* ordered MgS₀.₂Se₀.₈ (No. 160): DFT-PBEsol lowest q = 0 optical phonon frequency ν_opt (minus sign if imaginary) 34.75 cm⁻¹, average electronic part of the relative permittivity 4.649, isotropically averaged refractive index n(λ → ∞) 2.156, refractive index difference ne − no -0.004
* rutile SnO₂ (No. 136), -1% uniaxial strain along [001]: vdW-DF3-opt1 theoretical lowest direct bandgap 1.009 eV; vs expt.: unstrained SnO2 (tetragonal, P42/mnm): band gap 3.6 eV
* K₃F₂Br (No. 71): DFT (r2SCAN) (remark: doubtful) hole effective mass (harmonic mean over directions) 1.576 m_0
* ordered Rb₁.₅K₀.₅Se (No. 115), on the lattice of Rb3KS2: HSEsol theoretical bandgap 2.78 eV
* Ca6SnPbNF (F-43m): hybrid DFT (HSE06) theoretical bandgap 0.64 eV
* RhTiP (No. 216): HLE17 hole effective mass (harmonic mean over directions) 0.654 m_0
* PtTl₂Br₅Cl (No. 107): hybrid DFT (HSE06) theoretical bandgap 2.11 eV
* Al₄InZn₃La₂ (No. 38): MACE-MPA-0 (machine-learned potential) volume 21.2 Å³/atom
* stannite-type SnZnCu₂Se₄, -0.8% uniaxial strain along [110]: DFT-PBEsol lowest q = 0 optical phonon frequency ν_opt (minus sign if imaginary) 56.11 cm⁻¹
* MgLu2N (P63/mmc): PET-OMat-S (machine-learned potential) enthalpy of formation -0.88 eV/atom
* AlGaInBAs₄ (No. 82): DFT-PBEsol transverse acoustic velocity vT in polycrystalline form 2.973 km/s, Debye temperature from elastic wave velocities 355.1 K
* La2NiZn (Fm-3m): DFT (r2SCAN) crystal density 6.860 g/cm^3, mean nearest-neighbour (NN) spacing 3.161 angstrom, cell length a 7.301 angstrom, mean bond length between the La site and its 8 nearest neighbours 3.161 angstrom
* Mg2CaI6 (C2/m): DFT (LDA) theoretical bandgap 3.20 eV
* ordered CdSe₀.₂Te₀.₈ (No. 82): DFT-PBEsol enthalpy of formation -0.42 eV/atom
* Sc₂SbTe (No. 123): DFT (LDA) near-Fermi-level density of states (DOS, window half-width ≈ 0.2 eV) 0.474 states/eV per atom, average Fermi velocity 5.525 10⁵ m/s
* CuSb2 (Pnnm): LDA (VWN) theoretical bandgap 0.00 eV
* GaPtMg₂Sr (No. 107): PET-OMAD-S (machine-learned potential) C44 24.04 GPa, Poisson's ratio from the Hill-averaged bulk and shear moduli 0.327, polycrystalline longitudinal elastic wave velocity vl 3.650 km/s, transverse acoustic velocity vT in polycrystalline form 1.852 km/s, Debye temperature from elastic wave velocities 219.1 K
* Sn₈PtCu (No. 21): SevenNet-l3i5 (machine-learned potential) lowest q = 0 optical phonon frequency ν_opt (minus sign if imaginary) 31.55 cm⁻¹
* MgSO₄ (No. 31): DFT (r2SCAN) Debye temperature from elastic wave velocities 612.8 K
* PbLi₂F₆ (No. 162): DFT-PBEsol average electron effective mass 0.83 m_0
* WTa₄ (No. 166), -4.5% uniaxial strain along [11-20]: rev-vdW-DF2 (remark: without LO-TO splitting) highest Γ-point phonon frequency 180 cm⁻¹
* gamma-CuTi (No. 129), +1.5% shear strain between [100] and [001]: SCAN near-Fermi-level density of states (DOS, window half-width ≈ 0.2 eV) 0.577 states/eV per atom, average Fermi velocity 3.872 10⁵ m/s
* Al₂Mg₂S₂Se₃ (No. 164): LDA (VWN) theoretical bandgap 1.35 eV
* LiO (No. 12): DFT-PBEsol lowest q = 0 optical phonon frequency ν_opt (minus sign if imaginary) 215.0 cm⁻¹, average electronic part of the relative permittivity 2.899, isotropically averaged refractive index n(λ → ∞) 1.703
* AlAg₂BSe₄ (No. 82): DFT (r2SCAN) volume 21.8 Å³/atom
* PdSrO₃ (No. 182): SevenNet-0 (machine-learned potential) volume 15.8 Å³/atom
* In₂ScYN₄ (No. 10), -1.2% biaxial strain in the (001) plane: optB86b-vdW theoretical lowest direct bandgap 2.062 eV
* NbWSSe3 (P3m1): r2SCAN+D3(BJ) volume 20.6 Å³/atom
* GaMo₂C MAX phase: OFR2 near-Fermi-level density of states (DOS, window half-width ≈ 0.2 eV) 0.569 states/eV per atom
* La₂PTe (No. 123): DFT (LDA) near-Fermi-level density of states (DOS, window half-width ≈ 0.2 eV) 0.340 states/eV per atom, average Fermi velocity 7.767 10⁵ m/s
* Pb₆PtPdSr₂ (No. 38), on the lattice of Sr2PdPtSn6: DFT (r2SCAN) (remark: without LO-TO splitting) highest Γ-point phonon frequency 205 cm⁻¹
* LaRhP (P63/mmc): SCAN volume 20.5 Å³/atom